AlTaC2 (R-3m); DFT-r2SCAN; ρλ figure of merit for c-axis transport: 20.48 10⁻¹⁶ Ω m²
Zr2HfCN2 (I4/mmm), keeping the Ti2HfCN2 lattice; DFT-r2SCAN; ρλ figure of merit for c-axis transport: 10.31 10⁻¹⁶ Ω m²
Y2C (R-3m), +1.5% uniaxial strain along [0001]; DFT-r2SCAN; ρλ figure of merit for c-axis transport: 53.83 10⁻¹⁶ Ω m²; elastic strain energy: 1.821 meV atom⁻¹; uniaxial stress σ (positive in tension): 1.579 GPa
AlB2-type hafnium diboride (P6/mmm); DFT-PBEsol; ρλ figure of merit for c-axis transport: 24.08 10⁻¹⁶ Ω m²
Zr2Ga (I4/mcm); DFT-PBEsol; ρλ figure of merit for c-axis transport: 8.912 10⁻¹⁶ Ω m²
cubic rhenium trioxide, (111) in-plane biaxial strain of -1%; DFT (LDA); ρλ figure of merit for c-axis transport: 12.65 10⁻¹⁶ Ω m²; elastic strain energy: 2.532 meV atom⁻¹; average in-plane stress (tensile positive): -3.151 GPa
HfMoC (R3m); DFT-PBEsol; ρλ figure of merit for c-axis transport: 12.07 10⁻¹⁶ Ω m²
PdNiSi4 (P4/mmm); DFT-PBEsol; ρλ figure of merit for c-axis transport: 10.84 10⁻¹⁶ Ω m²
hexagonal close-packed magnesium; DFT-PBEsol; ρλ figure of merit for c-axis transport: 9.015 10⁻¹⁶ Ω m²
Mo2ZrCN2 (P3m1); DFT-r2SCAN; ρλ figure of merit for c-axis transport: 24.54 10⁻¹⁶ Ω m²
LuAuGe (P63mc), at p = 12 GPa; DFT-PBEsol; ρλ figure of merit for c-axis transport: 80.10 10⁻¹⁶ Ω m²
LaRu2Si2 (I4/mmm); DFT-r2SCAN; ρλ figure of merit for c-axis transport: 10.28 10⁻¹⁶ Ω m²
CaRu2P2 (I4/mmm), keeping the LaRu2P2 lattice; DFT-r2SCAN; ρλ figure of merit for c-axis transport: 18.00 10⁻¹⁶ Ω m²
PtCoO2 delafossite, (0001) in-plane biaxial strain of +1.5%; DFT-r2SCAN (remark: doubtful); ρλ figure of merit for c-axis transport: 32290 10⁻¹⁶ Ω m²
hcp lutetium; DFT-PBEsol; ρλ figure of merit for c-axis transport: 5.854 10⁻¹⁶ Ω m²
Ta2W3 (R-3m); DFT-PBEsol; ρλ figure of merit for c-axis transport: 12.09 10⁻¹⁶ Ω m²
dizirconium silicide (I4/mcm); DFT-PBEsol; ρλ figure of merit for c-axis transport: 12.09 10⁻¹⁶ Ω m²
hcp zinc; DFT-PBE; ρλ figure of merit for c-axis transport: 7.841 10⁻¹⁶ Ω m²
rock-salt titanium carbide, -1.5% [111] uniaxial strain; DFT-r2SCAN; ρλ figure of merit for c-axis transport: 20.68 10⁻¹⁶ Ω m²; elastic strain energy: 3.128 meV atom⁻¹; uniaxial stress σ (positive in tension): -6.657 GPa
TiTaRhAl (P4mm); DFT-PBEsol (remark: doubtful); ρλ figure of merit for c-axis transport: 23.86 10⁻¹⁶ Ω m²
RhPtAgAl3 (P4mm), keeping the RhPtNiAl3 lattice; DFT-PBEsol; ρλ figure of merit for c-axis transport: 16.43 10⁻¹⁶ Ω m²
Hf2NbCN2 (P3m1), keeping the Hf2ZrCN2 lattice; DFT-r2SCAN; ρλ figure of merit for c-axis transport: 17.45 10⁻¹⁶ Ω m²
NbZrN2 (P-6m2); DFT-r2SCAN; ρλ figure of merit for c-axis transport: 8.444 10⁻¹⁶ Ω m²
tantalum nitride (P-62m), at p = 6 GPa; DFT-PBEsol; ρλ figure of merit for c-axis transport: 36.41 10⁻¹⁶ Ω m²